DFT results

Within MACE-MPA-0 (machine-learned potential), YMn2Cd [R3m] is found to have a lowest ω_opt(Γ) (< 0 if imaginary) of 109.9 1/cm.

Within PET-OMat-S (machine-learned potential), NiTa7 [P4/mmm] is found to have a lowest ω_opt(Γ) (< 0 if imaginary) of 95.62 1/cm.

BaCuP [P63/mmc] was studied in GGA-PBEsol, where its lowest ω_opt(Γ) (< 0 if imaginary) equals 72.59 1/cm.

Within MACE-MPA-0 (machine-learned potential), W4V2CN [P-3m1] is found to have a lowest ω_opt(Γ) (< 0 if imaginary) of -60.84 1/cm.

NbIn3 [I4/mmm] was studied in GGA-PBEsol, where its lowest ω_opt(Γ) (< 0 if imaginary) equals 87.08 1/cm.

Within GGA-PBEsol, LaIr3Pt2 [P6/mmm] is found to have a lowest ω_opt(Γ) (< 0 if imaginary) of 50.83 1/cm, a phonon-induced electrical resistivity parallel to the basal plane at 300 K of 31.79 micro-ohm cm, a c-axis electron-phonon resistivity at 300 K of 25.02 micro-ohm cm, an e-ph coupling constant of 0.590 and an electron mean free path λ (300 K) of 3.872 nm.

Within GGA-PBEsol, Ca6ZrSe8 [Fm-3m] is found to have a lowest ω_opt(Γ) (< 0 if imaginary) of 73.20 1/cm, an ε∞ (isotropic average) of 6.223, a long-wavelength index of refraction (isotropic average) of 2.495 and a double refraction (ne − no) of 0.000.

Pt5Ag [Cmmm] was studied in MACE-MPA-0 (machine-learned potential), where its lowest ω_opt(Γ) (< 0 if imaginary) equals 83.01 1/cm.

GaAl2N3 [Imm2] ((001) biaxial strain, ε = +2%) was studied in GGA-PBEsol, where its lowest ω_opt(Γ) (< 0 if imaginary) equals 218.5 1/cm, its isotropic average of the lattice thermal conductivity tensor at 300 K equals 93.37 W/m·K and its average lattice thermal conductivity of the isotopically pure crystal at 300 K equals 97.33 W/m·K.

Within EAM (force field), CoNiCuAl2 [P3m1] (+3% [0001]/[1-100] shear strain) is found to have a lowest ω_opt(Γ) (< 0 if imaginary) of 111.1 1/cm.

Within PET-OMat-S (machine-learned potential), MnIrPtAu [Pmmm] (remark: not the ground state) is found to have a lowest ω_opt(Γ) (< 0 if imaginary) of 97.13 1/cm.

Within DFT-LDA, TiGe2 [I4/mmm] (in the unit cell of WGe2) is found to have a lowest ω_opt(Γ) (< 0 if imaginary) of 153.3 1/cm.

rhombohedral Se [R-3] (at 6 GPa) was studied in PET-MAD-S 1.6+D3(BJ) (machine-learned potential), where its lowest ω_opt(Γ) (< 0 if imaginary) equals 91.87 1/cm.

TaMnCoAl [F-43m] was studied in GGA-PBEsol, where its lowest ω_opt(Γ) (< 0 if imaginary) equals 205.0 1/cm, its isotropic average of the lattice thermal conductivity tensor at 300 K equals 22.46 W/m·K and its average lattice thermal conductivity of the isotopically pure crystal at 300 K equals 22.46 W/m·K.

CaYCuAg [F-43m] was studied in HSE, where its lowest ω_opt(Γ) (< 0 if imaginary) equals 66.24 1/cm.

ScCo4Zn [F-43m] (+4.5% uniaxial strain along [111], other dimensions held) was studied in r²SCAN, where its lowest ω_opt(Γ) (< 0 if imaginary) equals 108.5 1/cm.

CsMgZnBO3Br2 [R3] was studied in GGA-PBEsol, where its lowest ω_opt(Γ) (< 0 if imaginary) equals 31.27 1/cm, its ε∞ (isotropic average) equals 2.599, its long-wavelength index of refraction (isotropic average) equals 1.612 and its double refraction (ne − no) equals 0.023.

Within rVV10, Pt3SeS3Te2 [P3m1] ((0001) biaxial strain, ε = +2.4%) is found to have a lowest ω_opt(Γ) (< 0 if imaginary) of 30.91 1/cm.

EuGe2-type BaSi2 (under uniaxial strain of -1.2% in the [0001] direction) was studied in GGA-PBEsol, where its lowest ω_opt(Γ) (< 0 if imaginary) equals 146.7 1/cm.

Within PET-OMat-S (machine-learned potential), Y3Au2In [P4/mmm] is found to have a lowest ω_opt(Γ) (< 0 if imaginary) of 43.76 1/cm.

Within PET-OMAD-S (machine-learned potential), HgZnTe2 [I-42d] (under 3 GPa) is found to have a lowest ω_opt(Γ) (< 0 if imaginary) of 10.14 1/cm.

Within HISS, MgScGe2 [P4/mmm] is found to have a lowest ω_opt(Γ) (< 0 if imaginary) of 122.8 1/cm.

BaSrTe2 [R3m] was studied in r²SCAN, where its lowest ω_opt(Γ) (< 0 if imaginary) equals 73.21 1/cm, its isotropic average of the lattice thermal conductivity tensor at 300 K equals 3.458 W/m·K, its κL perpendicular to c at 300 K equals 3.357 W/m·K, its κL along the c axis at 300 K equals 3.660 W/m·K and its average lattice thermal conductivity of the isotopically pure crystal at 300 K equals 3.528 W/m·K.

Pd5Ag3 [Cmmm] (+0.8% uniaxial strain along [010]) was studied in GGA-PBEsol, where its lowest ω_opt(Γ) (< 0 if imaginary) equals 93.26 1/cm.

Al3N2P [Imm2] ((001) biaxial strain, ε = +1.6%) was studied in GGA-PBEsol, where its lowest ω_opt(Γ) (< 0 if imaginary) equals 185.1 1/cm.

Ni2Ge [P63/mmc] ((11-20) biaxial strain, ε = +0.5%) was studied in GGA-PBEsol, where its lowest ω_opt(Γ) (< 0 if imaginary) equals 95.05 1/cm.

SrCa3Pt [Pm-3m] was studied in BEEF-vdW, where its lowest ω_opt(Γ) (< 0 if imaginary) equals 43.02 1/cm.

InAlN2 [P-4m2] (under 3 GPa) was studied in GGA-PBEsol, where its lowest ω_opt(Γ) (< 0 if imaginary) equals 201.7 1/cm.

ScPd2Cu [I4/mmm] was studied in HSE, where its lowest ω_opt(Γ) (< 0 if imaginary) equals 121.7 1/cm.

Within HSE, LaAuGa6 [P4/mmm] is found to have a lowest ω_opt(Γ) (< 0 if imaginary) of 46.93 1/cm.

Zr4Fe2Pd2Bi3Sb [C2] (in the unit cell of Zr4Fe2Ni2Bi3Sb) was studied in HSE, where its lowest ω_opt(Γ) (< 0 if imaginary) equals 83.16 1/cm.

Within SevenNet-0 (machine-learned potential), BaMn2NAs [I4mm] is found to have a lowest ω_opt(Γ) (< 0 if imaginary) of 76.56 1/cm.